## ordered Cd0.6Zn0.4Te (Cm)
r²SCAN results
E_f: -0.56 eV atom⁻¹

## VRuCoGa (P4mm)
HSE results
bulk modulus K: 186 GPa